DFT results

oxygen vacancy near the a-ZrO₂/a-Al₂O₃ interface, 5.6 Å from interface 2 in a-ZrO₂, coordinated by 3 Zr | HSE06 (remark: one site in one model; a nearby site is lower; a lower state of another sort isn't counted; this method missed its lab check) | +1/0 trap level above the valence band edge of amorphous ZrO₂: 3.75 eV | EC − Et (+1/0, a-ZrO₂): 1.32 eV | +1/0 trap level above the valence band edge of amorphous Al₂O₃: 3.38 eV | EC − Et (+1/0, a-Al₂O₃): 2.06 eV